Calculated properties

Formula & Space group & System & Method & Electron affinity [eV] \\
\hline
Li2Ba2SbBi & No. 187 & (11-20)-oriented surface, 7.4 Å thick film & HSE06 & 2.9 \\
BaSrPBr & R3m & (11-20) surface, 4.5 Å film & PBEsol+D3(BJ) & 1.9 \\